Relaxed structures from a DFT study of interstitial O near the interface of ZrO2/SiO2 on Si(001)

They can include metastable forms and reference structures, such as a clean host or a free molecule. Learned potentials proposed many of the starting structures, and made any amorphous part.

A periodic cell (H4O131Si122Zr33, charge -2), relaxed in r2SCAN:
290
Lattice="10.8885 0 0 0 10.8885 0 1.0815 -0.3679 38.1182" pbc="T T T"
O 2.866 2.737 0.215
Si 4.045 3.865 0.302
O 8.315 8.118 0.285
Si 9.466 9.267 0.309
Si 1.603 1.734 0.446
Si 2.009 7.039 0.389
Si 4.11 9.387 0.447
Si 7.201 6.966 0.535
Si 7.518 1.796 0.578
Si 9.193 3.579 0.632
Si 2.836 0.054 1.644
Si 0.253 8.142 1.571
Si 8.49 0.028 1.747
Si 5.687 2.787 1.672
Si 3.038 5.466 1.746
Si 8.317 5.38 1.831
Si 5.636 8.197 1.779
Si 0.108 2.763 1.885
Si 4.283 1.384 2.999
Si 9.793 6.795 3.027
Si 1.537 9.531 3.025
Si 1.568 4.162 3.095
Si 7.038 9.58 3.076
Si 9.787 1.3 3.227
Si 6.932 4.102 3.189
Si 4.342 6.808 3.16
Si 5.634 0.033 4.413
Si 2.936 2.742 4.4
Si 2.916 8.194 4.418
Si 8.41 8.17 4.395
Si 8.354 2.711 4.474
Si 0.222 5.492 4.469
Si 0.263 10.838 4.52
Si 5.65 5.47 4.561
Si 1.612 1.377 5.814
Si 6.985 1.367 5.814
Si 4.254 4.086 5.83
Si 9.739 4.097 5.806
Si 1.572 6.85 5.813
Si 7.062 6.841 5.831
Si 4.289 9.549 5.793
Si 9.74 9.502 5.824
Si 8.367 0.002 7.144
Si 2.954 0.024 7.189
Si 0.219 2.732 7.161
Si 5.639 2.736 7.168
Si 2.914 5.477 7.165
Si 8.397 5.456 7.193
Si 0.208 8.164 7.194
Si 5.666 8.196 7.166
Si 9.72 1.367 8.507
Si 1.564 4.122 8.521
Si 7.001 4.089 8.528
Si 4.298 6.815 8.523
Si 1.572 9.535 8.529
Si 7.031 9.553 8.533
Si 4.316 1.385 8.555
Si 9.746 6.814 8.569
Si 5.697 0.031 9.899
Si 11.058 -0.015 9.862
Si 8.348 2.714 9.883
Si 2.956 2.792 9.867
Si 11.099 5.448 9.917
Si 5.652 5.453 9.895
Si 2.954 8.188 9.888
Si 8.37 8.184 9.909
Si 1.562 1.39 11.105
Si 9.68 4.093 11.23
Si 1.586 6.828 11.248
Si 4.358 9.543 11.232
Si 7.027 1.366 11.321
Si 4.318 4.111 11.304
Si 6.992 6.826 11.257
Si 9.705 9.544 11.301
Si 2.973 0.099 12.432
Si 11.054 2.66 12.464
Si 2.966 5.522 12.635
Si 8.341 5.475 12.614
Si 11.111 8.181 12.611
Si 8.327 -0.033 12.733
Si 5.677 2.736 12.694
Si 5.683 8.188 12.669
Si 1.524 4.05 13.732
Si 1.672 9.619 13.767
Si 4.277 1.321 13.973
Si 9.78 1.332 13.964
Si 9.736 6.83 13.974
Si 7.007 4.136 14.063
Si 4.256 6.921 14.082
Si 7 9.488 14.198
Si 2.617 2.536 15.099
Si 10.945 5.195 15.109
Si 0.556 0.186 15.194
Si 8.718 2.981 15.22
Si 3.271 8.771 15.248
Si 5.087 10.405 15.282
Si 5.841 5.77 15.368
Si 8.246 7.858 15.514
O 1.561 1.401 15.621
O 9.846 4.092 15.68
O 7.062 6.771 15.779
H 0.862 5.818 16.179
O 3.03 3.385 16.41
O 8.139 2.221 16.531
O 11.195 10.23 16.57
H 5.364 -0.051 16.68
O 2.463 8.619 16.684
O 5.102 5.435 16.769
O 8.907 8.114 16.987
Si 1.28 9.35 17.564
O 6.485 3.614 17.933
Si 7.85 2.748 18.05
Si 2.574 3.404 17.978
O 10.023 5.922 17.969
O 1.059 4.014 18.086
Si 5.305 4.692 18.197
Si 9.777 7.503 18.248
O 11.219 8.242 18.24
O 2.639 1.895 18.504
O 9.234 3.483 18.489
O 3.819 4.207 18.655
Si 10.492 4.522 18.681
O 1.993 10.269 18.664
O 7.446 1.51 18.96
O 5.894 5.641 19.353
Si 2.096 0.763 19.522
O 9.004 7.721 19.659
O 0.596 1.239 19.916
O 6.673 10.062 19.894
Si 7.559 0.5 20.219
O 10.697 4.784 20.236
O 9.159 0.215 20.356
O 3.032 0.612 20.802
Si 6.331 5.246 20.882
O 7.787 4.581 21.035
Si 10.387 0.988 21.062
O 4.065 8.193 21.052
Si 9.19 7.989 21.277
Zr 5.891 8.868 21.275
O 5.289 4.139 21.473
O 3.267 5.743 21.519
O 7.096 1.14 21.609
O 6.28 6.678 21.646
O 10.413 8.904 21.588
O 9.983 2.384 21.836
Zr 9.649 4.436 21.852
O 7.838 8.572 22.033
O 2.831 3.169 22.144
O 9.314 6.577 22.122
Si 3.187 7.272 22.073
O 1.662 7.695 22.134
Si 3.862 4.397 22.172
O 10.994 0.242 22.361
O 5.261 10.217 22.652
Zr 3.208 0.975 22.775
O 11.247 4.767 23.123
Zr 0.789 9.171 23.146
O 2.624 9.989 23.229
Zr 7.57 6.705 23.431
Zr 6.617 0.919 23.542
O 4.896 1.982 23.572
O 3.831 7.351 23.601
O 1.611 1.78 23.734
O 3.806 4.671 23.824
O 6.424 5.074 23.919
Zr 10.437 1.512 23.999
O 8.401 2.036 24.032
O 8.807 4.842 23.958
Zr 1.85 3.804 24.115
O 6.057 7.699 24.404
Zr 4.623 9.282 24.494
Zr 10.406 5.965 24.734
O 11.42 7.789 24.683
O 6.601 10.222 24.772
O 10.73 10.633 24.838
O 8.796 7.393 24.871
Zr 4.976 5.99 25.033
O 3.777 0.359 25.127
Zr 7.443 3.635 25.13
O 10.98 3.075 25.274
O 1.406 5.447 25.411
O 6.527 1.731 25.594
O 3.014 8.761 25.649
Zr 4.487 2.231 25.792
O 2.665 3.092 25.912
O 5.516 4.076 26.052
Zr 1.872 7.238 26.249
O 6.748 6.255 26.469
O 8.688 9.713 26.521
O 3.68 6.211 26.612
O 9.991 6.019 26.707
O 5.014 9.565 26.691
Zr 6.786 10.531 26.796
Zr 8.397 7.549 26.907
Zr 10.517 10.444 26.888
O 1.54 0.795 27.013
O 7.982 3.731 27.019
Zr 3.072 10.344 26.986
O 9.949 1.486 27.113
Zr 0.954 2.722 27.174
O 1.163 9.096 27.156
O 4.529 1.189 27.525
O 6.998 8.735 27.945
Zr 6.522 4.953 28.024
O 7.228 1.096 28.241
O 10.396 3.873 28.338
O 1.701 6.734 28.284
O 9.955 7.9 28.27
O 2.255 3.746 28.439
Zr 8.863 2.454 28.501
Zr 3.375 5.465 28.628
O 4.882 3.791 28.675
O 8.129 6.048 28.696
Zr 10.074 5.838 28.914
O 5.197 6.468 28.95
O 2.794 9.604 29.029
O 10.554 10.357 29.073
Zr 11.67 8.545 29.204
Zr 5.556 1.882 29.255
O 7.273 3.414 29.541
Zr 5.835 8.369 29.509
O 0.884 1.87 29.579
O 5.378 10.481 29.738
O 3.734 1.5 30.127
Zr 2.344 2.96 30.354
O 11.03 6.978 30.407
O 9.201 1.853 30.451
O 2.861 5.146 30.527
O 7.337 8.087 30.669
Zr 3.584 10.336 30.674
Zr 10.856 0.507 30.779
O 9.555 4.627 30.968
O 0.94 9.408 31.115
O 4.481 8.52 31.152
O 5.842 2.503 31.428
Zr 7.89 3.234 31.535
O 1.937 0.895 31.833
O 1.067 3.71 31.871
Si 10.582 4.506 32.192
Si 7.676 8.409 32.2
O 3.521 3.415 32.253
O 7.086 4.959 32.287
Zr 11.147 7.899 32.355
O 9.851 0.091 32.516
O 2.415 7.239 32.473
O 9.15 7.91 32.518
O 7.408 9.976 32.509
Zr 2.523 5.205 32.636
Si 4.835 2.614 32.693
O 7.8 1.738 32.867
O 11.212 5.829 32.868
O 3.198 9.863 32.941
Si 8.371 0.258 33.122
O 6.505 7.61 33.087
Si 2.746 0.503 33.192
O 4.254 1.16 33.151
O 4.737 5.943 33.185
Zr 4.092 7.995 33.163
O 9.807 3.588 33.327
Si 6.38 5.939 33.322
O 5.437 3.331 34.052
O 11.219 8.729 34.199
O 1.931 0.796 34.536
O 2.416 5.208 34.632
O 7.2 5.795 34.744
O 8.22 0.06 34.757
Si 10.001 3.438 34.958
O 3.415 7.625 35.064
O 11.519 2.891 35.349
O 8.817 2.496 35.511
O 9.264 7.453 35.509
O 3.491 2.558 35.588
Si 5.114 2.816 35.564
O 9.646 4.896 35.561
Si 2.442 6.457 35.645
Si 10.764 8.128 35.599
Si 1.966 1.959 35.656
Si 8.49 6.042 35.697
Si 7.808 1.246 35.76
O 6.201 1.597 35.76
O 11.83 6.982 36.016
O 5.438 3.819 36.831
O 10.795 9.224 36.847
O 1.879 1.256 37.131
O 2.883 5.868 37.119
O 7.856 5.991 37.207
O 8.145 0.766 37.272
H 10.788 3.659 37.444
H 5.845 9.591 37.359
O 4.106 7.886 38.107

A periodic cell (H4O131Si122Zr33), relaxed in r2SCAN:
290
Lattice="10.8885 0 0 0 10.8885 0 1.0815 -0.3679 38.1182" pbc="T T T"
O 2.857 2.735 0.17
O 8.312 8.111 0.235
Si 4.034 3.863 0.31
Si 9.45 9.273 0.302
Si 1.59 1.744 0.445
Si 1.987 7.04 0.415
Si 4.09 9.375 0.436
Si 7.19 6.974 0.537
Si 7.508 1.802 0.58
Si 9.181 3.582 0.63
Si 2.822 0.051 1.629
Si 0.235 8.152 1.575
Si 8.475 0.027 1.741
Si 5.675 2.783 1.672
Si 8.305 5.385 1.825
Si 3.027 5.462 1.752
Si 5.624 8.201 1.775
Si 0.099 2.769 1.883
Si 4.27 1.377 2.993
Si 9.78 6.795 3.026
Si 1.528 9.535 3.024
Si 1.559 4.159 3.1
Si 7.028 9.579 3.074
Si 9.78 1.297 3.22
Si 6.925 4.101 3.185
Si 4.338 6.806 3.159
Si 5.625 0.032 4.41
Si 2.928 2.736 4.399
Si 2.909 8.192 4.413
Si 8.4 8.169 4.394
Si 8.347 2.708 4.468
Si 0.213 5.493 4.468
Si 0.255 10.839 4.518
Si 5.644 5.467 4.559
Si 1.607 1.373 5.813
Si 6.98 1.364 5.809
Si 4.25 4.08 5.826
Si 9.733 4.092 5.802
Si 1.567 6.848 5.81
Si 7.057 6.837 5.83
Si 4.284 9.544 5.79
Si 9.734 9.499 5.82
Si 8.361 -0.002 7.139
Si 2.951 0.019 7.186
Si 0.215 2.729 7.157
Si 5.636 2.731 7.165
Si 2.91 5.472 7.159
Si 8.393 5.451 7.189
Si 0.204 8.161 7.19
Si 5.661 8.192 7.163
Si 9.718 1.361 8.502
Si 1.563 4.115 8.518
Si 7 4.083 8.524
Si 4.295 6.808 8.518
Si 1.571 9.529 8.526
Si 7.029 9.546 8.53
Si 4.316 1.379 8.55
Si 9.745 6.808 8.564
Si 5.697 0.024 9.895
Si 11.058 -0.021 9.857
Si 8.35 2.707 9.878
Si 2.957 2.784 9.863
Si 5.651 5.446 9.889
Si 11.1 5.442 9.912
Si 2.952 8.179 9.883
Si 8.37 8.177 9.905
Si 1.565 1.38 11.1
Si 9.687 4.083 11.224
Si 1.588 6.819 11.246
Si 4.358 9.533 11.224
Si 7.031 1.357 11.315
Si 4.321 4.103 11.3
Si 6.993 6.815 11.251
Si 9.708 9.536 11.296
Si 2.972 0.085 12.427
Si 11.064 2.654 12.462
Si 2.969 5.512 12.632
Si 8.344 5.46 12.605
Si 11.113 8.173 12.608
Si 8.333 -0.039 12.727
Si 5.682 2.727 12.687
Si 5.686 8.181 12.66
Si 1.534 4.038 13.739
Si 1.676 9.606 13.772
Si 4.285 1.306 13.958
Si 9.791 1.322 13.96
Si 9.738 6.814 13.964
Si 7.02 4.117 14.06
Si 4.262 6.912 14.074
Si 7.007 9.48 14.187
Si 2.632 2.513 15.091
Si 10.946 5.182 15.103
Si 0.567 0.182 15.194
Si 8.737 2.967 15.221
Si 3.286 8.764 15.242
Si 5.858 5.761 15.342
Si 5.097 10.396 15.272
Si 8.246 7.845 15.493
O 1.575 1.39 15.643
O 9.853 4.083 15.711
O 7.065 6.763 15.801
H 0.852 5.813 16.18
O 3.075 3.332 16.424
O 8.184 2.193 16.551
O 11.209 10.239 16.591
H 5.367 -0.058 16.673
O 5.117 5.401 16.749
O 2.493 8.627 16.704
O 8.917 8.104 16.979
Si 1.296 9.347 17.555
O 6.491 3.559 17.941
Si 7.876 2.726 18.047
Si 2.601 3.381 17.97
O 10.035 5.916 18.003
O 1.079 3.98 18.08
Si 5.318 4.651 18.156
Si 9.794 7.506 18.219
O 11.236 8.239 18.252
O 9.243 3.478 18.533
O 2.677 1.892 18.571
O 3.834 4.201 18.665
Si 10.519 4.503 18.656
O 1.993 10.246 18.704
O 7.481 1.514 19.013
O 5.934 5.591 19.324
Si 2.087 0.748 19.529
O 9.022 7.744 19.653
O 0.589 1.246 19.922
O 6.666 10.095 20.01
O 10.766 4.759 20.226
Si 7.563 0.548 20.29
O 9.152 0.225 20.467
Si 6.401 5.207 20.828
O 2.979 0.573 20.862
Si 10.412 1.004 21.089
O 7.855 4.563 21.079
Si 9.232 8 21.248
Zr 5.996 8.826 21.356
O 5.342 4.148 21.486
O 6.384 6.666 21.551
O 10.426 8.945 21.595
O 7.119 1.208 21.688
O 3.306 5.742 21.732
Zr 9.748 4.448 21.833
O 10.041 2.393 21.903
O 4.151 8.229 21.943
O 9.366 6.593 22.103
O 7.889 8.594 22.059
O 2.915 3.132 22.191
Si 3.954 4.353 22.254
O 1.569 7.64 22.251
O 11.07 0.269 22.38
Si 3.049 7.158 22.455
O 5.335 10.34 22.613
Zr 3.231 1.015 22.778
O 11.341 4.776 23.163
Zr 0.72 9.22 23.183
O 2.612 9.964 23.343
Zr 7.61 6.624 23.365
Zr 6.623 0.86 23.593
O 4.944 1.973 23.671
O 1.67 1.782 23.79
O 3.913 4.57 23.912
O 6.506 5.018 23.946
Zr 10.481 1.523 24.02
O 8.899 4.842 23.968
O 8.453 1.981 24.079
O 3.385 7.174 24.114
O 5.919 7.625 24.105
Zr 1.904 3.802 24.202
Zr 4.455 9.204 24.21
Zr 10.487 6.002 24.742
O 8.788 7.423 24.807
O 11.489 7.838 24.767
O 10.726 10.61 24.828
O 6.301 10.142 24.913
Zr 7.569 3.61 25.134
Zr 5.058 5.95 25.095
O 3.798 0.302 25.199
O 11.031 3.066 25.317
O 1.43 5.456 25.498
O 6.631 1.661 25.651
Zr 4.566 2.225 25.83
O 2.738 3.026 25.981
O 5.64 4.03 26.069
Zr 2.134 7.296 26.143
O 3.653 8.75 26.07
O 6.724 6.345 26.475
O 8.647 9.769 26.492
O 3.78 6.034 26.644
O 9.877 5.987 26.657
Zr 6.847 -0.198 26.814
Zr 8.437 7.523 26.825
Zr 10.539 10.398 26.907
O 1.524 0.775 27.018
O 8.035 3.758 27.036
O 1.318 9.126 27.038
Zr 3.094 10.458 27.046
O 9.953 1.453 27.153
Zr 0.963 2.718 27.237
O 4.71 0.972 27.496
O 5.666 8.992 27.45
Zr 6.536 4.933 28.036
O 10.032 7.961 28.114
O 7.021 8.887 28.071
O 1.841 6.804 28.185
O 7.275 1.131 28.313
O 10.429 3.916 28.327
O 2.271 3.735 28.452
Zr 8.914 2.483 28.555
O 4.92 3.711 28.619
Zr 3.385 5.439 28.641
O 8.13 6.126 28.66
Zr 10.056 5.869 28.889
O 5.218 6.412 29.006
O 2.89 9.618 29.031
O 10.63 10.334 29.034
Zr 0.889 8.537 29.144
Zr 5.599 1.867 29.371
O 0.865 1.882 29.544
O 7.309 3.461 29.563
Zr 5.638 8.359 29.61
O 5.384 10.557 29.921
O 3.691 1.532 30.051
O 11.067 7.005 30.301
Zr 2.311 2.983 30.388
O 9.234 1.86 30.464
O 2.829 5.14 30.527
O 7.257 8.117 30.618
Zr 3.548 10.404 30.742
Zr 10.872 0.493 30.774
O 9.566 4.662 30.923
O 1.013 9.413 31.06
O 4.406 8.524 31.185
O 5.837 2.521 31.435
Zr 7.911 3.274 31.586
O 1.931 0.92 31.822
O 1.046 3.711 31.901
Si 7.656 8.41 32.146
O 3.518 3.431 32.239
Si 10.57 4.539 32.174
O 7.055 4.977 32.275
Zr 11.147 7.938 32.345
O 9.148 7.905 32.384
O 9.856 0.057 32.475
O 2.405 7.257 32.497
O 7.417 9.973 32.482
Si 4.824 2.631 32.706
Zr 2.518 5.224 32.671
O 7.817 1.725 32.822
O 11.207 5.873 32.813
O 3.155 9.883 32.959
Si 8.377 0.245 33.11
O 4.234 1.158 33.094
O 6.501 7.618 33.059
Si 2.717 0.529 33.215
O 4.713 5.968 33.197
O 9.747 3.644 33.29
Si 6.361 5.957 33.328
Zr 4.053 8.009 33.255
O 5.43 3.337 34.05
O 11.166 8.738 34.166
O 1.888 0.83 34.529
O 2.384 5.218 34.637
O 8.222 0.071 34.735
O 7.167 5.803 34.738
Si 9.965 3.465 34.943
O 3.364 7.623 35.091
O 11.491 2.924 35.298
O 8.777 2.515 35.452
O 3.471 2.573 35.539
O 9.618 4.926 35.529
O 9.212 7.478 35.457
Si 5.101 2.819 35.577
Si 10.709 8.147 35.589
O 6.182 1.587 35.724
Si 1.937 1.998 35.661
Si 8.456 6.063 35.701
Si 2.381 6.451 35.683
Si 7.795 1.252 35.753
O 11.764 6.981 35.967
O 5.431 3.82 36.825
O 10.773 9.236 36.823
O 1.852 1.293 37.119
O 2.812 5.867 37.139
O 7.832 6.004 37.2
O 8.148 0.786 37.252
H 5.82 9.57 37.339
H 10.756 3.645 37.426
O 4.095 7.864 38.084

A periodic cell (H4O131Si122Zr33), relaxed in r2SCAN:
290
Lattice="10.8885 0 0 0 10.8885 0 1.0815 -0.3679 38.1182" pbc="T T T"
O 2.854 2.745 0.174
O 8.315 8.124 0.218
Si 4.035 3.869 0.312
Si 9.456 9.283 0.289
Si 1.996 7.056 0.407
Si 4.096 9.395 0.437
Si 1.59 1.752 0.451
Si 7.191 6.988 0.515
Si 7.508 1.808 0.585
Si 9.181 3.59 0.626
Si 2.824 0.063 1.634
Si 0.238 8.162 1.568
Si 8.482 0.035 1.739
Si 5.675 2.792 1.674
Si 3.029 5.475 1.748
Si 8.303 5.398 1.811
Si 5.629 8.212 1.767
Si 0.098 2.782 1.885
Si 4.271 1.389 2.996
Si 9.779 6.806 3.018
Si 1.529 9.544 3.022
Si 1.561 4.172 3.098
Si 7.032 9.587 3.07
Si 9.782 1.307 3.22
Si 6.927 4.116 3.179
Si 4.342 6.818 3.153
Si 5.628 0.041 4.407
Si 2.929 2.749 4.399
Si 2.911 8.203 4.41
Si 8.402 8.179 4.391
Si 0.257 -0.039 4.517
Si 8.348 2.72 4.464
Si 0.212 5.505 4.464
Si 5.646 5.479 4.556
Si 1.608 1.384 5.812
Si 6.981 1.376 5.806
Si 4.252 4.092 5.824
Si 9.734 4.104 5.799
Si 7.058 6.848 5.828
Si 1.567 6.859 5.806
Si 9.735 9.509 5.818
Si 4.285 9.555 5.787
Si 8.363 0.01 7.136
Si 2.952 0.029 7.185
Si 0.215 2.74 7.155
Si 5.637 2.742 7.163
Si 2.911 5.484 7.157
Si 8.394 5.462 7.188
Si 0.206 8.172 7.188
Si 5.662 8.202 7.161
Si 4.316 1.389 8.549
Si 9.718 1.373 8.501
Si 1.564 4.127 8.515
Si 7 4.094 8.523
Si 4.295 6.82 8.517
Si 1.571 9.54 8.526
Si 7.029 9.558 8.527
Si 9.746 6.819 8.562
Si 5.697 0.034 9.895
Si 11.058 -0.009 9.856
Si 8.349 2.718 9.878
Si 2.957 2.796 9.86
Si 5.651 5.457 9.888
Si 11.102 5.454 9.91
Si 2.953 8.19 9.884
Si 8.37 8.19 9.902
Si 1.565 1.393 11.099
Si 9.688 4.096 11.222
Si 1.588 6.83 11.247
Si 6.993 6.829 11.248
Si 4.358 9.543 11.227
Si 7.029 1.368 11.314
Si 4.319 4.114 11.298
Si 9.707 9.548 11.294
Si 2.973 0.099 12.426
Si 11.064 2.667 12.46
Si 2.968 5.521 12.634
Si 8.346 5.478 12.6
Si 11.111 8.185 12.606
Si 8.331 -0.029 12.728
Si 5.679 2.737 12.685
Si 5.685 8.188 12.664
Si 1.532 4.049 13.742
Si 1.675 9.618 13.767
Si 4.283 1.32 13.963
Si 9.789 1.336 13.956
Si 7.019 4.134 14.047
Si 9.737 6.83 13.966
Si 4.262 6.917 14.08
Si 7.005 9.491 14.191
Si 2.626 2.523 15.097
Si 10.944 5.197 15.104
Si 0.563 0.191 15.188
Si 8.732 2.988 15.208
Si 3.281 8.771 15.239
Si 5.859 5.763 15.349
Si 5.092 10.405 15.274
Si 8.243 7.856 15.5
O 1.571 1.396 15.646
O 9.848 4.099 15.708
O 7.062 6.772 15.803
H 0.845 5.824 16.187
O 3.061 3.344 16.432
O 8.159 2.222 16.531
O 11.196 10.239 16.579
H 5.36 -0.052 16.676
O 2.481 8.627 16.696
O 5.14 5.382 16.761
O 8.906 8.109 16.991
Si 1.284 9.35 17.544
Si 7.875 2.719 18.043
Si 2.588 3.394 17.979
O 6.473 3.529 17.998
O 10.025 5.924 18.021
O 1.069 3.997 18.094
Si 5.316 4.644 18.179
Si 9.785 7.515 18.231
O 11.228 8.247 18.253
O 9.236 3.48 18.526
O 2.655 1.905 18.579
O 3.822 4.211 18.674
Si 10.505 4.508 18.67
O 1.984 10.254 18.686
O 7.534 1.46 18.968
O 5.928 5.591 19.345
Si 2.069 0.748 19.522
O 9.02 7.756 19.669
O 0.571 1.231 19.933
O 6.672 10.08 20.005
O 10.74 4.747 20.244
Si 7.568 0.533 20.273
O 9.146 0.201 20.519
O 2.967 0.558 20.85
Si 6.388 5.192 20.851
Si 10.413 0.99 21.118
O 7.838 4.533 21.089
Si 9.219 7.994 21.269
Zr 5.994 8.811 21.347
O 5.314 4.131 21.484
O 7.088 1.243 21.636
O 6.381 6.649 21.579
O 10.413 8.93 21.639
O 3.292 5.733 21.745
O 10.042 2.38 21.928
Zr 9.724 4.437 21.852
O 4.157 8.216 21.974
O 9.341 6.581 22.113
O 7.873 8.588 22.074
O 2.871 3.126 22.188
Si 3.927 4.334 22.257
O 1.57 7.638 22.276
O 11.088 0.26 22.405
Si 3.049 7.147 22.478
O 5.337 10.329 22.593
Zr 3.196 0.997 22.764
O 11.312 4.766 23.185
Zr 0.719 9.206 23.215
Zr 7.603 6.625 23.405
O 2.615 9.956 23.38
Zr 6.597 0.894 23.533
O 4.89 1.954 23.641
O 1.663 1.757 23.823
O 3.891 4.541 23.919
O 6.483 4.99 23.909
Zr 10.457 1.511 24.05
O 8.882 4.872 24
O 8.441 2.007 24.079
O 3.393 7.151 24.13
Zr 1.876 3.788 24.208
O 5.927 7.605 24.159
Zr 4.485 9.194 24.225
Zr 10.488 6.011 24.772
O 8.801 7.456 24.84
O 11.504 7.84 24.804
O 6.398 10.152 24.848
O 10.632 10.579 24.861
Zr 5.057 5.906 25.098
O 3.885 0.242 25.235
Zr 7.56 3.652 25.165
O 11.017 3.037 25.34
O 1.435 5.448 25.503
O 6.615 1.69 25.609
Zr 4.53 2.229 25.824
O 2.709 3.018 25.987
O 5.609 3.987 26.065
O 3.71 8.702 26.085
Zr 2.172 7.273 26.158
O 6.849 6.13 26.395
Zr 6.944 -0.066 26.703
O 9.861 5.942 26.664
O 3.812 5.997 26.663
O 8.607 9.696 26.77
Zr 8.415 7.504 26.851
Zr 10.59 10.352 26.945
O 1.565 0.728 27.035
O 8.024 3.688 27.079
O 1.379 9.104 27.057
Zr 3.182 10.413 27.079
O 9.956 1.395 27.169
Zr 0.983 2.671 27.258
O 6.261 8.276 27.346
O 4.674 1.08 27.527
O 5.652 9.584 27.733
Zr 6.564 4.901 28.082
O 10.094 7.908 28.097
O 1.898 6.791 28.196
O 7.279 1.129 28.326
O 10.439 3.888 28.329
O 2.279 3.712 28.46
Zr 8.94 2.45 28.581
O 4.933 3.736 28.666
Zr 3.431 5.412 28.672
O 8.133 6.149 28.681
Zr 10.071 5.845 28.883
O 5.24 6.387 29.062
O 2.952 9.595 29.051
O 10.668 10.293 29.051
Zr 0.938 8.494 29.153
Zr 5.603 1.854 29.397
Zr 5.642 8.401 29.515
O 0.85 1.861 29.552
O 7.332 3.441 29.584
O 5.415 -0.247 30.066
O 3.674 1.538 30.061
O 11.106 6.961 30.294
Zr 2.299 2.972 30.395
O 7.32 8.332 30.435
O 9.236 1.817 30.491
O 2.811 5.116 30.539
Zr 10.887 0.461 30.795
Zr 3.574 10.416 30.767
O 9.581 4.635 30.919
O 4.425 8.485 31.115
O 1.032 9.383 31.069
O 5.845 2.521 31.455
Zr 7.928 3.238 31.602
O 1.93 0.899 31.842
O 1.046 3.687 31.927
Si 7.682 8.45 32.017
O 3.518 3.419 32.249
Si 10.571 4.521 32.179
O 9.159 7.906 32.25
O 7.085 4.949 32.258
Zr 11.159 7.914 32.331
O 9.871 0.047 32.501
O 2.412 7.236 32.475
O 7.434 9.972 32.484
Si 4.828 2.626 32.719
Zr 2.515 5.201 32.673
O 11.202 5.855 32.823
O 7.819 1.709 32.855
O 6.532 7.596 32.866
O 3.19 9.871 32.946
Si 8.391 0.232 33.131
O 4.236 1.154 33.109
Si 2.727 0.511 33.229
O 4.745 5.964 33.176
Zr 4.074 7.983 33.193
O 9.74 3.628 33.291
Si 6.394 5.967 33.266
O 5.433 3.334 34.06
O 11.163 8.742 34.139
O 1.9 0.803 34.547
O 2.408 5.22 34.639
O 7.185 5.877 34.69
O 8.227 0.054 34.754
Si 9.963 3.457 34.945
O 3.401 7.626 35.051
O 11.491 2.913 35.292
O 9.24 7.486 35.441
O 8.779 2.507 35.463
O 3.471 2.567 35.545
O 9.61 4.925 35.515
Si 5.101 2.814 35.583
Si 10.732 8.159 35.574
O 6.182 1.581 35.732
Si 1.938 1.988 35.664
Si 8.466 6.082 35.677
Si 2.417 6.469 35.665
Si 7.794 1.244 35.762
O 11.8 7.004 35.945
O 5.434 3.82 36.827
O 10.789 9.246 36.811
O 1.848 1.295 37.127
O 2.838 5.89 37.126
O 7.832 6.027 37.173
O 8.144 0.783 37.263
H 5.825 9.595 37.341
H 10.758 3.647 37.421
O 4.098 7.887 38.083
